Computed values

| Formula | Symmetry | System | Method | Distance from Mn to its nearest atom (in the bulk, charge -1) [Å] | Löwdin charge of Mn (in the bulk, charge -1) [e] | Hirshfeld moment of Mn (in the bulk, charge -1) [μB] |
|---|---|---|---|---|---|---|
| cubic InP | F-43m | Mn_In at the In core of the 90° Shockley partial dislocation, Burgers vector 1/6⟨112⟩, line along ⟨110⟩, glide plane (111), core structure: glide set, with the double-period reconstruction, one defect per 16.7 Å of line | r2SCAN meta-GGA | 2.46 | 1.09 | 4.35 |